DFT results

| Formula | Symmetry | Functional | Result |
|---|---|---|---|
| In8Ba | P4/mmm | r2SCAN, from the optical spectrum | plasma frequency ωp of the free electrons 5.07 eV |
| double perovskite LuCa2SbO6 | - | r²SCAN | V/N 13 Å^3/atom |
| SrZnNF | P2/c | r²SCAN | formation enthalpy -1.8 eV atom⁻¹ |
| AlGaN2 | Pna2_1 | HSE06 | calculated E_gap 4.4 eV |